DFT-PBEsol predicts that a neutral vacancy on the P sublattice (site 3 of 3) in monoclinic ordered AlP0.6As0.4 (Cm) (30-atom supercell) has a mean outward shift of the defect site's first shell of neighbours of -0.205 Å and a largest shift of a host atom of 0.375 Å.
DFT-PBE predicts that SnSiO4 (P21) has a lattice constant a of 5.323 Å, a lattice constant b of 8.976 Å, a lattice constant c of 5.400 Å, a density of 3.118 g/cm³, a mean distance to the nearest neighbour of 1.684 Å and a β of the conventional cell of 119.5 °.
DFT-PBEsol gives Te substituting for Br in Ti2NF2Br (Pmmm) (16.7% Te) a density of states within about 0.4 eV of the Fermi level of 0.369 states/eV per atom.
DFT-PBE gives a neutral vacancy on the Mg sublattice (site 2 of 2) in monoclinic Mg2GeSiN4 (Pc) (32-atom supercell) a calculated widest gap near the Fermi level of 2.615 eV and a calculated gap between filled and empty levels of 0.000 eV.
rev-vdW-DF2 predicts that the (11-20) surface of Sn2SiGe3 (P3m1) (6.3 Å film, hydrogen-capped) has an ionization potential of 4.83 eV.
DFT-PBEsol predicts that SnSi5C6 (P3m1) has a formation energy of 0.04 eV/atom.
DFT-HSE06 predicts that a sheet of Sn2Ge6S3Se5 has an ionization potential of 5.04 eV.
DFT-PBE gives cubic Al3Co (Pm-3m) a density of states within about 0.4 eV of the Fermi level of 0.418 states/eV per atom, a shear modulus (Hill average) of 60.79 GPa, a Young's modulus (Hill average) of 157.2 GPa, a highest zone-centre vibration of the computed cell of 393.6 cm⁻¹, an energy of mixing from Al and Co in the Fm-3m structure of -212.9 meV/atom and a Poisson's ratio (Hill average) of 0.293.
DFT-r2SCAN predicts that orthorhombic SrCl2(100) surface (Pnnm) (9.9 Å thick) has a calculated smallest direct gap of 5.758 eV. In the lab, bulk SrCl2 (Fm-3m) shows a band gap of 7.5 eV.
r2SCAN+SOC gives a neutral N vacancy in HfZrCN (P4/mmm) (32-atom cell, from the pure elements) (remark: doubtful: it includes the strain energy of another functional's geometry) a formation energy of 3.97 eV.
RPBE gives a (110) slab of sinoite (Si2N2O) (18.9 Å thick) a calculated smallest direct gap of 3.787 eV.
PW91 gives B substituting for C (site 3 of 3) in 6H-SiC (P63mc) (1 in 24) a calculated widest gap near the Fermi level of 1.423 eV and a calculated gap between filled and empty levels of 0.000 eV. When undoped SiC (6H, P63mc) is measured, the band gap is 2.9 eV (300 K, indirect).
DFT-r2SCAN gives monoclinic HfZr2Ti2N5 (C2/m) a formation energy of -1.90 eV/atom.
DFT (LDA) predicts that the (001) surface of scheelite SrWO4 (I41/a) (8.9 Å film) has a calculated smallest direct gap of 4.221 eV.
HSE06@PBE predicts that orthorhombic ZnSb(010) surface (Pbca) (11.7 Å thick) has an ionization potential of 4.72 eV.
MACE-MPA-0+D3(BJ) (machine-learned potential) gives tetragonal K5SrCaP3 (I-4m2) an elastic Debye temperature of 286.8 K.
revPBE predicts that neutral W on the Zr site in hexagonal Zr3W2Si3 (P63/mcm) (32-site supercell, all Δμ = 0 relative to the elemental phases) (remark: doubtful: it includes the strain energy of another functional's geometry) has a formation energy of 1.57 eV.
PET-OMat-S (machine-learned potential) predicts that the (100) surface of tetragonal WO3 (P4/ncc) (7.9 Å film) (remark: doubtful) has a surface energy of 0.92 J/m2.
PBE+D3(BJ) gives a sheet of 2H-CdI2 (P-3m1) (1 layer) an electron effective mass of 0.47 m_e.
DFT (LDA) predicts that neutral Ga on the As site in CuAu-ordered Ga0.5Al0.5As (32-site supercell, all Δμ = 0 relative to the elemental phases) has a formation energy of 2.63 eV.
r2SCAN+rVV10 predicts that a sheet of monoclinic HfPtS4 (P2/m) (thickness of 3 layers) (remark: doubtful: the cells may differ in a second way, such as a distortion that only some of them made, so their differences needn't come from the stated change) has an electron affinity of 5.26 eV.
DFT-PBE gives a sheet of ordered Sn0.5Ge0.5Te (remark: doubtful) an ionization potential of 4.42 eV.
DFT-PBE predicts that monoclinic AuIn2Sn2(001) surface (C2/m) (6.4 Å thick) has a mean distance to the nearest neighbour of 2.964 Å, a distance between the film's outermost nuclei of 4.151 Å and a shortest distance between two atoms of 2.953 Å.
DFT-PBE predicts that orthorhombic Ni2InSb(100) surface (Pmn21) (7.7 Å thick) has a surface energy of 1.01 J/m2.